Crystal  System  Method  Result
gaseous RuCl(NH2)  name: amidochlororuthenium  ωB97X-D3(BJ)  R_Ru–Cl 2.266 Å; R_Ru–N 1.943 Å; θ(Cl–Ru–N) 180 degrees
pre-reaction complex of the gas-phase silylation RuCl2(CO)3 + SiH4 → Ru(SiH3)Cl(CO)3 + HCl  singlet state  ωB97X-D3(BJ)  scissile Ru–Cl bond distance 2.37 Å; Mayer bond order for the ruthenium–chlorine bond that undergoes cleavage in the reaction 0.88; scissile H–Si bond distance 1.57 Å; Mayer bond order for the hydrogen–silicon bond that undergoes cleavage in the reaction 0.56; Ru-Si internuclear distance for the bond formed in going from reactants to products 2.83 Å; Ru-Si Mayer bond order (bond formed by the reaction) 0.26